* BiIn<sub>5</sub>Se (space group P2<sub>1</sub>/m, #11): r2SCAN+rVV10 volume 28.3 Å³/atom
* CCrTi<sub>3</sub> (space group Cmcm, #63): r2SCAN volume 14.3 Å³/atom
* Mn<sub>8</sub>ScTi<sub>3</sub> (space group C2/m, #12): r2SCAN volume 14.9 Å³/atom
* B<sub>6</sub>Ni<sub>20</sub>V<sub>3</sub> (space group Fm-3m, #225): r2SCAN volume 9.6 Å³/atom
* Zn3TeSe2O4 (space group P1): r2SCAN+rVV10 volume 17.1 Å³/atom
* BeNb<sub>6</sub>Sn (space group Pm-3, #200): r2SCAN volume 17.4 Å³/atom
* B<sub>16</sub>BeMn<sub>3</sub> (space group P2/m, #10): r2SCAN volume 7.2 Å³/atom
* MoNi<sub>2</sub>O<sub>5</sub> (space group P-1, #2): r2SCAN+U volume 11.7 Å³/atom